Computed values

| Formula | System | Theory | Result |
|---|---|---|---|
| α-gallium nitride | substitutional As on the N site, neutral | HSE06 | distance from As to Ga (the 3 nearest Ga) 2.23 Å; stretching force constant between As and Ga (the 3 nearest Ga) 13.9 eV/Å²; distance from As to Ga (the 4th nearest Ga) 2.26 Å; stretching force constant between As and Ga (the 4th nearest Ga) 12.4 eV/Å² |
| zincblende gallium phosphide | substitutional As on the P site, neutral | r2SCAN | distance from As to Ga (the 4 nearest Ga) 2.43 Å; stretching force constant between As and Ga (the 4 nearest Ga) 6.6 eV/Å² |